DFT results

crystal, system, theory, density [g/cm³], lattice constant along the unique axis [Å]
solid Co(C6H10O)(C5H5) (C6H10O has SMILES C=CCOCC=C), "molecular crystal, space group P21/c, 4 formula units per primitive cell", rev-vdW-DF2, 1.594, 7.359